PBE run on chalcopyrite BeSiN2 finished: ε(0) = 9
PBE run on ferruccite (NaBF4) [Cmcm], -1% biaxial strain in the (001) plane finished: ε(0) = 4
PBEsol run on trigonal KAlMo2O8 [P-3m1], at 6 GPa finished: ε(0) = 7
PBE run on hexagonal Li2AgF3 [P63/mcm] finished: ε(0) = 15